DFT results

Calculations on the reaction Ru(CH2CHCHCH2)(PhEt)* → Ru(CH2CHCHCH2)* + PhEt* on Ru(0001) precovered with 5.0 O per nm² (1.59 nm² cell, PhEt: ethylbenzene) with RPBE//rev-vdW-DF2 (remark: a pose with a barely broken bond is lower; an adsorbed state may be short-lived; the reactant is unbound in this method, so this means little) yield an intrinsic activation energy of the surface step, from the adsorbed reactant of 0.06 eV.